When an O atom (neighbours Ga at 1.81 Å (which has 4 O), In at 2.09 Å (5 O), In at 2.15 Å (5 O), Zn at 2.37 Å (5 O)) in amorphous InGaZnO4 of low density (5.53 g/cm³) (defect-free, quenched sample 8) is calculated with r2SCAN ΔSCF (remark: not checked against measurements; a learned potential made the glass), the O 1s core-level binding energy shift relative to the O average in the defect-free film is 0.09 eV. When the Si-terminated C49-TiSi2(021) slab (cell edges a < c < b) with adsorbed SiOCH(CH3)2 is calculated with rev-vdW-DF2, the Bader charge on the adsorbate (net) is -0.11 e, the adsorbate-induced work function change, one adsorbate per 1.36 nm² is -0.42 eV and the top harmonic vibrational frequency of the adsorbed species is 3022 cm⁻¹. We ran r2SCAN on HSE06 geometries on the H_i–H_i complex in 4H-SiC (4H polytype, charge -1, spin 1/2, about C1 symmetry, nucleus: Si with 4 C at 1.89 to 1.90 Å and 1 H at 1.90 Å, 1.9 Å from the atom with the most spin) (remark: this charge is never the stable one) and found that its integrated spin magnetization in the atom's Voronoi volume is 0.016 electrons. When polar o-HfO2 with 3.12% of the cations replaced by Sr and 1.56% of the O sites left vacant as compensation ((111)-oriented film at -3% epitaxial strain, biaxial, one Hf31SrO63 special quasirandom structure, uniform switching through the Pbcm phase, oxygen ions passing through the cation planes) is calculated with DFT (r2SCAN) (remark: the same calculation in r2SCAN+rVV10 missed its lab check; real films switch at far lower fields), the intrinsic switching field from the maximum slope of the energy path, forward is 17.7 MV/cm and the intrinsic coercive field for backward switching, from the steepest slope of the energy path is 21.6 MV/cm. We ran r2SCAN-D4//PBE0-D3(BJ) on the gas-phase reaction [Zr(OiPr)4]2 → 2 Zr(OiPr)4 (remark: not checked against measurements) and found that its ΔH_diss at 298 K is 149.3 kJ/mol. When (Zn, Ti)-codoped w-GaN with Zn on 16.7% and Ti on 16.7% of cation sites (unstressed, disorder represented by a single Ga32Zn8Ti8N48 quasirandom cell) is calculated with hybrid DFT (HSE06) (remark: the same calculation in r2SCAN+rVV10 missed its lab check), the high-frequency relative permittivity ε∞ perpendicular to c is 5.65 and the extraordinary component of the high-frequency dielectric tensor, E ∥ c is 5.83. We ran HSE06 on r2SCAN geometries on a Zn atom (bonded to 4 O; 3.22 Å from the defect) at interstitial H (charge -1; as H on metal; nearest metals Zn at 1.7 Å, In at 1.9 Å, Zn at 2.5 Å, Zn at 3.2 Å and In at 3.3 Å) in amorphous In-Zn oxide (In:Zn = 1:1) (remark: such values missed their lab check; a learned potential made the glass; usually not the lowest form at this charge) and found that its ⁶⁷Zn quadrupolar coupling constant C_Q is 32.0 MHz. We ran optB88-vdW//rev-vdW-DF2 on the reaction Al(CH3)* + H* → Al* + CH4* on Al/Ir-terminated IrAl(110) (remark: the same calculation in rev-vdW-DF2 missed its lab check) and found that its activation energy relative to the separately adsorbed reactants is 2.03 eV.